{"compound": "InAu4Gd", "space_group": "#216", "method": "DFT (PBE)", "formation enthalpy [eV per atom]": -0.46}
{"compound": "Bi2TeS2", "space_group": "Immm", "method": "r²SCAN+D4", "formation enthalpy [eV per atom]": -0.29}
{"compound": "Mn3CrSb4", "space_group": "#10", "method": "r2SCAN meta-GGA", "formation enthalpy [eV per atom]": -0.21}
{"compound": "Mn2B (dimanganese boride)", "space_group": "#140", "expt.": "formation enthalpy -91.6 kJ/mol (tetragonal, 298 K)", "method": "DFT (PBE)", "formation enthalpy [eV per atom]": -0.39}
{"compound": "NiLi2Ge", "space_group": "#139", "method": "r2SCAN meta-GGA", "formation enthalpy [eV per atom]": -0.21}
{"compound": "Cr3RbAs3", "space_group": "#11", "system": "NM calculation", "method": "r²SCAN+rVV10", "formation enthalpy [eV per atom]": -0.17}
{"compound": "HgS (mercuric sulfide)", "space_group": "#194", "expt.": "HgS (α (cinnabar), P3121): formation enthalpy -58.2 kJ/mol (298 K)", "method": "DFT (PBE)", "formation enthalpy [eV per atom]": 0.14}
{"compound": "TiNa2N2", "space_group": "#129", "method": "HSE06 hybrid DFT", "formation enthalpy [eV per atom]": -0.73}
{"compound": "Be2YbAs2", "space_group": "#164", "method": "r2SCAN meta-GGA", "formation enthalpy [eV per atom]": -0.76}
{"compound": "KMnCl3", "space_group": "Pnma", "expt.": "KMnCl3 (phase not stated): formation enthalpy -223.4 kcal/mol (298 K, solution calorimetry)", "method": "r²SCAN+U+rVV10", "formation enthalpy [eV per atom]": -1.91}
{"compound": "orthorhombic divanadium carbide", "expt.": "V2C (phase not stated): formation enthalpy -35.4 kcal/mol, or -0.512 eV/atom (298 K)", "method": "DFT (PBE)", "formation enthalpy [eV per atom]": -0.49}
{"compound": "NiCs3O2", "space_group": "#136", "method": "DFT (PBE)", "formation enthalpy [eV per atom]": -0.95}